nickel silicide (Ni₃Si) in Pm3̄m, no. 221, In diffusing by the vacancy mechanism, starting pair In_Ni–V_Ni, lowest pair with In at Si's site, elemental or spontaneous-vacancy rich limits, no competing compounds; RPBE on r2SCAN geometries (remark: the same calculation in r2SCAN missed its lab check; an upper bound; diffusion in real samples may be far faster); diffusion activation energy at the equilibrium vacancy concentration under Ni-rich conditions: 2.03 eV; diffusion activation energy at the equilibrium vacancy concentration under Si-rich conditions: 1.46 eV
Os in P6₃/mmc, no. 194, Pd diffusing by the vacancy mechanism, Os-site substitutional–vacancy pair, vacancy also on the Os site; PBEsol on r2SCAN geometries (remark: the same calculation in r2SCAN missed its lab check on differences between solutes); activation energy of diffusion with equilibrium vacancies: 6.35 eV; Q at fixed vacancy concentration: 2.87 eV